First-principles data

DFT-LDA gives RbLi2CaSe4 [I4mm] a ΔH_f of -1.23 eV per atom. DFT (PBE) predicts that hexagonal AlP [P-6m2] has a volume per atom of 16.9 Å^3/atom.